DFT results

With r²SCAN ΔSCF, we obtain for Sc(Ti) in tetragonal SrTiO3 [I4/mcm] (charge -1, atom: Sr with 12 O at 2.59 to 2.95 Å, 3.4 Å from the defect) (remark: such values missed their lab check, which had only other elements) a Sr 3d binding energy shift with respect to the pristine bulk of 0.04 eV, an initial-state contribution to the Sr 3d core-level shift relative to the perfect crystal of 0.05 eV and a screening contribution to the Sr 3d binding-energy shift with respect to the pristine crystal of -0.01 eV. Calculations on the H(i)-Sr(Zr) complex in monoclinic ZrO2 [P21/c] (charge -1, atom: Sr with 7 O at 2.29 to 2.46 Å, part of the defect) with HSE06 ΔSCF on r²SCAN geometries (remark: such values missed their lab check, which had only other elements) yield a Sr 3d core-level binding energy shift relative to substitutional Sr on the Zr site in charge state -2 of 0.34 eV. With PBEsol ΔSCF on r²SCAN geometries, we obtain for C on O's site next to Sr on Hf's site in monoclinic HfO2 [P21/c] (charge +2, on the O site with 3 Hf at 2.04 to 2.14 Å, atom: Sr with 7 O at 2.27 to 3.00 Å, part of the defect) (remark: such values missed their lab check, which had only other elements) a Sr 3d core-level binding energy shift relative to substitutional Sr on the Hf site in charge state -2 of 2.16 eV.